Q: What does HSE06+D3 give for Kr in P6_3/mmc, no. 194?
A: The calculated bandgap energy is 8.64 eV.
When Kr (solid) is measured, the band gap is 11.6 eV (direct).

Task: estimate the MACE-MPA-0+D3(BJ) (machine-learned potential) result for perovskite MgGeO3.
Answer: Hill shear modulus 119.0 GPa, isotropic Young's modulus in the Voigt–Reuss–Hill (VRH) scheme 297.2 GPa, E − E(P4mm) -208.1 meV atom⁻¹, νH 0.249, longitudinal sound speed in the polycrystalline material 8.305 km s⁻¹ and vt (polycrystal) 4.800 km s⁻¹
Measurements on MgGeO3 (ilmenite structure, R-3) find a longitudinal speed of sound of 7.97 km/s (polycrystal) and a transverse speed of sound of 4.21 km/s (polycrystal).